Formula & Space group & System & Method & Remark & Substitution energy E$_{sub}$ [eV] \\
\hline
Zn$_{2}$Pt & Fm$\bar{3}$m & Au$_\text{Pt}$, 1 in every 8 substituted & GGA-PBE & doubtful & 0.59 \\
skutterudite cobalt triphosphide & - & Pt$_\text{Co}$, 1 in every 8 substituted & GGA-PBEsol & - & 0.67 \\
ScAlN2 & R-3m & Se substituting for N, 1 in 14 & DFT-LDA & doubtful: it includes the strain energy of another functional's geometry & 4.62 \\
WNbC & P3m1 & Ta$_\text{W}$, 1 in every 9 substituted & SevenNet-0 (machine-learned potential) & - & -0.79 \\
TiS2 & P-3m1 & As substituting for S, 1 in 18 & PET-OMat-S (machine-learned potential) & doubtful: it includes the strain energy of another functional's geometry & 2.01 \\
ordered In$_{0.5}$Ga$_{0.5}$S$_{0.25}$Se$_{0.75}$ & P3m1 & Br$_\text{S}$, 1 in every 4 substituted & DFT-LDA & doubtful: it includes the strain energy of another functional's geometry & 0.52 \\
ordered Mg$_{0.25}$Zn$_{0.75}$O & Pm & Cu$_\text{Zn}$ (site 2 of 6), 1 in every 12 substituted & GGA-PBEsol & - & 2.55 \\
hexagonal hafnium diboride & - & Sc$_\text{Hf}$, 1 in every 8 substituted & LAK & doubtful: it includes the strain energy of another functional's geometry & 0.19 \\
ordered W$_{0.5}$Mo$_{0.5}$SeTe & P3m1 & Br$_\text{Se}$ (next to 3 W), 1 in every 8 substituted & PET-OMAD-S+D3(BJ) (machine-learned potential) & - & 0.68 \\
TiGeSi & F222 & As$_\text{Si}$, 1 in every 12 substituted & GGA-PBEsol & - & -0.07 \\
Sr2NiWO6 & I4/m & N substituting for O (6-fold site), 1 in 18 & GGA-PBE & doubtful: it includes the strain energy of another functional's geometry & 3.96 \\
Al$_{6}$Cu$_{2}$Ru & P$\bar{3}$m1 & Ni$_\text{Cu}$, 1 in every 8 substituted & revTPSS & doubtful: it includes the strain energy of another functional's geometry & -0.78 \\
cadmium aluminum sulfide & I4$_{1}$/amd & P$_\text{S}$, 1 in every 16 substituted & GGA-PBEsol & - & 2.59 \\
2H-tungsten(IV) selenide & - & S$_\text{Se}$, 1 in every 16 substituted & PBE+D3(BJ) & - & -0.57 \\
Zr2TiN3 & P2/m & Hf substituting for Zr (site 3 of 3), 1 in 8 & PET-OMat-S (machine-learned potential) & - & -0.02 \\
ordered Al$_{1.5}$Ga$_{0.5}$O$_{3}$ & Cm & H$_\text{O}$ (site 3 of 6), 1 in every 24 substituted & GGA-PBE & doubtful: it includes the strain energy of another functional's geometry & 6.79 \\